compound, space group, case, theory, Bader charge of the Ag atom (defect charge +1) [e], Bader charge of the Ag atom (defect charge -1) [e]
cristobalite-like GeSe2, I-42d, Ag at an interstitial site, r2SCAN+rVV10, 0.33, 0.30